Within r²SCAN, a substitutional germanium impurity at the bismuth site in BiAg4Sb (F-43m, cubic) (1 in 4) is found to have a cell parameter a of 7.977 Å, an average distance from the dopant site to its 16 nearest neighbors of 3.254 Å and a change in cell volume per atom of -0.453 %.

Within HSE12s, a (100) film of AlIr4 (about 9 Å thick ({310} on the underlying cubic axes), with Co for the outermost Ir) is found to have a magnetization M of 0.37 μB per atom.

Within r²SCAN, PdFr2As (Amm2, orthorhombic) is found to have a volume per atom of 38.8 Å³ per atom.

A substitutional lanthanum impurity at the barium site in SnTiBa2O6 (Amm2, orthorhombic) (1 in 6) was studied in HSE (remark: doubtful: it includes the strain energy of another functional's geometry), where its energy of substitution equals -0.29 eV.

Within r²SCAN, a substitutional zinc impurity at the gallium site (site 3 of 6) in Ga6PAs5 (Pm, monoclinic) (1 in 12) (remark: doubtful) is found to have an energy of substitution of 0.77 eV.

PdRh4Ta5(110) surface (P4/mmm, tetragonal) (8.0 Å film) was studied in HSE, where its theoretical bandgap equals 0.00 eV.

Within GGA-PBEsol, a (001) film of Y2GeSb (about 8 Å thick (on the ordered crystal's own axes), with Sc for the outermost Y) is found to have a work function of 3.74 eV.

P substituting for Se in Ti3Se2 (I4/mmm) (1 in 10) was studied in rVV10, where its energy of substitution equals 0.56 eV.

A substitutional cobalt impurity at the nickel site in Al4NiRu3 (Pmmm, orthorhombic) (1 in 4) was studied in GGA-PBEsol, where its density of states N(E) averaged over approximately EF ± 0.4 eV equals 0.631 states/eV per atom.

NbK3O2S2 (Fmm2, orthorhombic) was studied in rMS-RPBEl, where its theoretical bandgap equals 3.70 eV.

Zn3NiY(100) surface (P2_1/m, monoclinic) (12.1 Å film) was studied in GGA-PBEsol, where its density of states N(E) averaged over approximately EF ± 0.2 eV equals 0.638 states/eV per atom.

A neutral tellurium vacancy defect (site 7 of 7) in Zn7MgSeTe7 (Cm, monoclinic) (32-atom cell, from the pure elements) was studied in r²SCAN, where its E_form equals 3.39 eV.

Within HSE, Co2RuGeSi2(110) surface (P4mm, tetragonal) (8.1 Å film) (remark: doubtful: it includes the strain energy of another functional's geometry) is found to have an E_surf of 1.22 J/m2.

Al2In3P5 (C2/m, monoclinic) was studied in r2SCAN+SOC, where its density of states N(E) averaged over approximately EF ± 0.2 eV equals 0.414 states/eV per atom.

Within MACE-MPA-0 (machine-learned potential), a substitutional mercury impurity at the gallium site in Al4Ga2AuLa (P4/mmm, tetragonal) (1 in 8) is found to have an energy of substitution of 0.44 eV.

A neutral molybdenum vacancy defect in MoTi5 (P-1, triclinic) (36-atom cell) was studied in r²SCAN (remark: doubtful: the result may have an error that comes from the set-up or the analysis), where its mean outward displacement of first-shell atoms from the defect site equals -0.116 Å.